Simulation summary

compound, symmetry, case, theory, remark, E_f [eV]
Hf4NiGe, "I422, #97", "neutral Hf on the Ni site, 24-atom host supercell, chemical potentials taken from the elemental phases", GGA-PBEsol, -, 1.9
Hf2NiCu3Ga2, "P3m1, #156", "neutral Ga vacancy (next to 6 Cu), 32-atom host supercell, chemical potentials taken from the elemental phases", GGA-PBEsol, -, 2.6
La2Pd3AuP4, "P-4m2, #115", "neutral P on the Pd site (4-fold site), 40-atom host supercell, chemical potentials taken from the elemental phases", r2SCAN meta-GGA, -, 2.2
CaNi4Al8, "C2/m, #12", "neutral Ca on the Ni site, 26-atom host supercell, chemical potentials taken from the elemental phases", r2SCAN-L, doubtful: it includes the strain energy of another functional's geometry, 4.6
ZrTi3C3N, R3m, "neutral C vacancy (site 1 of 3), 32-atom cell, from the pure elements", GGA-PBEsol, -, 1.2
UGa3, Pm-3m, "neutral B interstitial, 32-atom cell, U-rich", GGA-PBEsol, -, 1.2
SnGe4SiN8, "I-4, #82", "neutral Si on the Ge site, 28-atom host supercell, chemical potentials taken from the elemental phases", TM, doubtful: it includes the strain energy of another functional's geometry, -2.3
W3MoS4Se2Te2, "P3m1, #156", "neutral Mo vacancy, 48-atom host supercell, chemical potentials taken from the elemental phases", GGA-PBEsol, doubtful: it includes the strain energy of another functional's geometry, 6.3